Computed values

- Mn3Se4Te2 (P3m1), V_Se^0 center (site 1 of 4), calculated in a cell of 36 atoms: r2SCAN+rVV10 electronic DOS in a window of about ±0.4 eV centered on the Fermi energy 0.332 states/eV per atom, spin polarisation near the Fermi level 73.25 %, total magnetization of the cell 38.7 μB, largest on-site spin moment 3.858 μB
- Th3P4-type Np3As4: HSE06 electronic DOS in a window of about ±0.4 eV centered on the Fermi energy 0.181 states/eV per atom, spin polarisation near the Fermi level 49.13 %, largest on-site spin moment 3.020 μB; vs experimental value: ordered moment 1.74 μB (Th3P4 type, for Np)
- SiGe (R3): PBEsol electronic DOS in a window of about ±0.4 eV centered on the Fermi energy 0.194 states/eV per atom
- Mn2Co4AlGe (R-3m), Mg_Mn center, 1/8 substitution: r2SCAN electronic DOS in a window of about ±0.4 eV centered on the Fermi energy 0.578 states/eV per atom, spin polarisation near the Fermi level 29.44 %, total magnetization of the cell 32.01 μB, largest on-site spin moment 3.107 μB
- V4GaC3 (P63/mmc): HSE12s electronic DOS in a window of about ±0.4 eV centered on the Fermi energy 0.306 states/eV per atom
- PtCu3 (R-3m): PBEsol electronic DOS in a window of about ±0.4 eV centered on the Fermi energy 0.366 states/eV per atom
- WPt3 (P63/mmc), Mo_W center, 1/6 substitution: r2SCAN electronic DOS in a window of about ±0.4 eV centered on the Fermi energy 0.591 states/eV per atom
- Ge3Si8C (Cm), V_Ge^0 center (next to 2 Ge and 2 Si), calculated in a cell of 36 atoms: r2SCAN electronic DOS in a window of about ±0.4 eV centered on the Fermi energy 0.102 states/eV per atom
- LiEuPSe4 (Ama2), V_Eu^0 center, calculated in a cell of 28 atoms: HSE06 electronic DOS in a window of about ±0.4 eV centered on the Fermi energy 0.252 states/eV per atom, spin polarisation near the Fermi level 67.76 %, total magnetization of the cell 19 μB, largest on-site spin moment 6.662 μB
- manganese aluminum (MnAl) (Pm-3m), Pt_Mn center, 6.25% Pt substitution: r2SCAN+rVV10 electronic DOS in a window of about ±0.4 eV centered on the Fermi energy 0.504 states/eV per atom, spin polarisation near the Fermi level -36.21 %, total magnetization of the cell 48.28 μB, largest on-site spin moment 3.417 μB
- Ti2RhCo5 (I4/mmm): PBEsol electronic DOS in a window of about ±0.4 eV centered on the Fermi energy 1.363 states/eV per atom
- Pt2AgTe3 (P-3m1), V_Te^0 center, calculated in a cell of 36 atoms: r2SCAN (remark: doubtful: the average over energy may be far from the value at the Fermi level itself, and can even change the other way) electronic DOS in a window of about ±0.4 eV centered on the Fermi energy 0.252 states/eV per atom